DFT results

With r²SCAN+rVV10 shifted to the HSE06 gap, we obtain for C36H30N4 (P-1) an index of refraction at 589 nm along a principal axis tilted 24° from b of 2.71, an index of refraction at 21° to the a-axis for a wavelength of 589 nm of 1.46 and a refractive index at 589 nm approximately along c* of 2.30.

With r²SCAN shifted to the HSE06 gap, we obtain for KEu(SO4)2 (P-1) an index of refraction at 589 nm along a principal axis tilted 20° from b of 1.70, a n at 589 nm along the indicatrix axis 45° from the crystallographic c axis of 1.77 and an index of refraction at 43° to the a-axis for a wavelength of 589 nm of 1.83.